ωB97M-V/SMD//B3LYP-D4 with 12 explicit outer waters run on dication [In(H2PO4)(H2O)5]²⁺ in water, octahedral, singlet, ligand bound by 1 phosphoryl O, protonated at phosphoryl O ×2; ligand, in any protonation state: phosphate finished: total IAO charge of the explicit outer hydration shell = 0.74 e
harmonic transition-state theory on rev-vdW-DF2 run on elementary step SiCl2CH3* → CH3* + SiCl2* over the Si termination of hexagonal MoSi2(10-11) (remark: this method missed its lab check on barriers) finished: log10 kf(200 °C) in s⁻¹ = 6.2, log10 kf(300 °C) in s⁻¹ = 7.2, log10 kf(400 °C) in s⁻¹ = 8.0, log10 of the site-normalized backward rate constant in s⁻¹ at unit coverages, 300 °C = 3.5
rev-vdW-DF2 run on interstitial O in the subsurface of Al-terminated Al3Ta(110), the most weakly bound atom of an adsorbed layer of 4.3 O atoms/nm² (3 per cell), with the others left on the surface, most stable site up to 2.15 Å deep finished: largest atomic displacement in the host lattice caused by all the cell's oxygen atoms together = 0.66 Å, host-lattice strain energy per cell due to all O atoms = 1.09 eV
B2GP-PLYP-D3(BJ)//ωB97X-D3(BJ) run on gas-phase ion-pair dissociation e⁻ + RuO2I → RuO2⁺ + I⁻ + e⁻ (remark: not checked against measurements) finished: 0 K thermochemical threshold energy = 9.69 eV